DFT results

| Formula | Method | Remark | Result |
|---|---|---|---|
| single iron atom on the (110) face of molybdenum | r²SCAN+rVV10 | this method missed its lab check on barriers | E_d (hopping, easiest direction) 0.406 eV |
| single Ru adatom on the Cu(111) surface alloy with 25 at.% W in the outermost layer | DFT (PBEsol) | not checked against measurements; the adatom is metastable, as it's lower once it enters or rearranges the surface; it may sink or react before it hops; the added element's arrangement is assumed | E_d (hopping, easiest direction) 0.770 eV; adatom–surface atom exchange barrier, E_ex 0.665 eV |
| F monomer on bare TiN(100) | rev-vdW-DF2 | the same calculation in r2SCAN+rVV10 missed its lab check on barriers | E_d (hopping, easiest direction) 0.846 eV |
| a single Ta adatom on bare θ-TaN(0001), ending in Ta | rev-vdW-DF2 | the same calculation in r2SCAN+rVV10 missed its lab check on barriers | E_d (hopping, easiest direction) 0.198 eV |
| a single Cu adatom on bare GaN(10-10) | HSE06//r²SCAN+rVV10 | the same calculation in r2SCAN+rVV10 missed its lab check on barriers | E_d (hopping, easiest direction) 0.753 eV; E_d (hopping, second easiest direction) 1.102 eV |
| Ta monomer on bare AlN(101̄0) | HSE06//r²SCAN+rVV10 | the same calculation in r2SCAN+rVV10 missed its lab check on barriers; assumes that the spin changes freely along the path | E_d (hopping, easiest direction) 0.692 eV; E_d (hopping, second easiest direction) 3.017 eV |
| individual Ir ad-atom on Ir(111) whose topmost layer has one in four atoms replaced by Cu | RPBE | not checked against measurements; the added element's arrangement is assumed | E_d (hopping, easiest direction) 0.987 eV; adatom–surface atom exchange barrier, E_ex 1.182 eV |
| a single Co adatom on monolayer WS2 | rev-vdW-DF2 | the same calculation in r2SCAN+rVV10 missed its lab check on barriers | E_d (hopping, easiest direction) 0.896 eV |